Simulation summary

Zr3CrCo8 (R3m) by r2SCAN -> Co–Co nearest-neighbor distance 2.42 Å, nearest-neighbour bond length d(Zr–Co) 2.75 Å, nearest-neighbour bond length d(Cr–Co) 2.80 Å
BiScS2 (P2/c) by r2SCAN+rVV10 -> nearest-neighbour bond length d(Sc–S) 2.55 Å, nearest-neighbour bond length d(Bi–S) 2.77 Å
Mg2AgZn6 (C2/m) by r2SCAN -> Zn–Zn nearest-neighbor distance 2.52 Å, nearest-neighbour bond length d(Ag–Zn) 2.60 Å, nearest-neighbour bond length d(Mg–Zn) 2.85 Å
AcRuO4Br (C2/m) by r2SCAN -> nearest-neighbour bond length d(Ru–O) 1.73 Å, nearest-neighbour bond length d(Ac–O) 2.54 Å, nearest-neighbour bond length d(Ac–Br) 3.10 Å
C11H18N8O3 (Pmn21) by r2SCAN+rVV10 -> nearest-neighbour bond length d(H–N) 1.01 Å, nearest-neighbour bond length d(C–H) 1.09 Å, nearest-neighbour bond length d(C–O) 1.22 Å, nearest-neighbour bond length d(C–N) 1.34 Å, C–C nearest-neighbor distance 1.51 Å
C17H16O4S (Cc) by r2SCAN+rVV10 -> nearest-neighbour bond length d(H–O) 0.98 Å, nearest-neighbour bond length d(C–H) 1.08 Å, nearest-neighbour bond length d(C–O) 1.20 Å, C–C nearest-neighbor distance 1.38 Å, nearest-neighbour bond length d(C–S) 1.76 Å
C4H8N2O3 (P2_1) by r2SCAN+rVV10 -> nearest-neighbour bond length d(H–N) 1.02 Å, nearest-neighbour bond length d(C–H) 1.09 Å, nearest-neighbour bond length d(C–O) 1.25 Å
Ba6AsTe2Cl3 (C2/m) by r2SCAN+rVV10 -> nearest-neighbour bond length d(Ba–As) 3.21 Å, nearest-neighbour bond length d(Ba–Cl) 3.24 Å, nearest-neighbour bond length d(Ba–Te) 3.39 Å